Simulation summary

| crystal | space group | system | functional | remark | result |
|---|---|---|---|---|---|
| MnScCr2Te6 | P-31m | - | r²SCANh | the magnetic order is undecided | net moment 1.04 μB/atom |
| Cr1 Fe5 N2 Ti6 | P4mm | - | r2SCAN | the magnetic order is undecided | largest atomic moment 2.77 μB; magnetisation 0.00 T; size of the spin polarisation at Fermi level 0.00 % |
| Al1 As1 Ca1 O6 Sr1 | Cm | - | r2SCAN | - | net moment 0.00 μB/atom |
| Li23 Pd1 Te12 | Pmm2 | double counting: fixed, bands: r2scan, kelvin: 600 | r²SCAN+DMFT at 600 K with a fixed double counting | - | magnetic ions' share of the states at the poorer edge of the gap by DMFT, taken as 0 if there is no gap or a wide band sets it 0.00 % |